Simulation summary

1. Pt2NiTi (I4/mmm, tetragonal): r2SCAN meta-GGA ħω_p 4.02 eV, √⟨v_F²⟩ 4.03 ×10⁵ m/s, resistivity–mean free path product (ρλ) 13.8 ×10⁻¹⁶ Ω m², ω_p,min 3.72 eV, largest intraband plasma frequency 4.56 eV, product of resistivity and electron mean free path along the most favourable axis 10.9 ×10⁻¹⁶ Ω m²
2. Cu2GaTe3 (Cc): r²SCAN+rVV10 Cu 3d projected DOS at the Fermi level (states/eV per Cu atom) 0.33, Ga 4s projected DOS at the Fermi level (states/eV per Ga atom) 0.013, Ga 4p projected DOS at the Fermi level (states/eV per Ga atom) 0.059, Te 5s projected DOS at the Fermi level (states/eV per Te atom) 0.010, Te 5p projected DOS at the Fermi level (states/eV per Te atom) 0.51
3. In4IrNiSr2 (Amm2, orthorhombic): r2SCAN meta-GGA CIE L* 75, CIELAB a* 5, CIE b* 3, chroma C* 5
4. PuBeKSe3 (P21/m, monoclinic): r²SCAN+rVV10 number of 3p electrons per potassium atom in filled states 6.0, centre of gravity of the occupied K 3p states with respect to the top of the valence band -14.24 eV, number of 6d electrons per plutonium atom in filled states 2.0, number of 5f electrons per plutonium atom in filled states 5.3, centre of gravity of the occupied Pu 5f states with respect to the top of the valence band -0.73 eV, number of 4p electrons per selenium atom in filled states 4.6